Calculated properties

At the strained cells' levels (r²SCAN, without spin-orbit coupling) level, monoclinic In<sub>4</sub>Se<sub>3</sub>S (space group Cm) (temperature: 600, bands: hse06, carriers: holes, doping: 19) shows a valence-band deformation potential of 2.6 eV.

At the r2SCAN level, the (100) surface of Ce2Sb (space group I4/mmm) shows a work function of 2.91 eV.

When Ga2O3 (R-3c) is measured, the band gap is 5.1 eV (α, corundum). At the HSE06 level, α-gallium oxide (space group R-3c) shows a computed band gap of 4.64 eV.

According to r2SCAN, TiNb2O6 (space group P42nm) has a volumetric mass density of 5.36 g/cc, an energy relative to competing phases of 27 meV per atom and an E<sub>coh</sub> per atom of 6.79 eV/atom.

According to PBEsol, Li2PdH2 (space group I4/mmm) has a lowest principal resistivity ρ<sub>min</sub> at 300 K (phonon scattering only) of 7.29 μΩ·cm, a resistivity anisotropy ρ<sub>max</sub>/ρ<sub>min</sub> of 12.43, a phonon-limited electrical resistivity at 77 K from the Ziman formula of 0.80 μΩ·cm, a phonon-limited TCR at 300 K of 0.547 % per K, an electron momentum relaxation time at 300 K (Drude model) of 40.3 fs and a ħω_p (PBEsol) of 3.40 eV.

According to r2SCAN, Sb4AsTe7 (space group P-3m1) has a charge-current spin polarization P<sub>j</sub> (majority spin positive) of 0.00 %, a minimum plasma frequency over all directions of 1.87 eV, a maximum plasma frequency over all directions of 2.78 eV, a resistivity–mean free path product of 38.3 10⁻¹⁶ Ω m², a ρλ figure of merit along the optimum axis of 32.8 10⁻¹⁶ Ω m² and a worst-axis ρλ product of 57.7 10⁻¹⁶ Ω m².

At the r²SCAN+U level, monoclinic Cu<sub>5</sub>SnO<sub>10</sub>B<sub>2</sub> (space group P2<sub>1</sub>/c) shows a phonon mean free path at 50% cumulative lattice thermal conductivity at 300 K (BTE, r2SCAN+U) of 39.5 nm and a four-phonon contribution to the total scattering rate of heat-carrying phonons at 300 K (BTE, r2SCAN+U) of 12.7 %.

At the MPB, on r²SCAN with the gap of HSE06 level, BaZnO2 (space group P3121) shows a lower wavelength bound of a waveguide's anomalous-dispersion regime of 700 nm.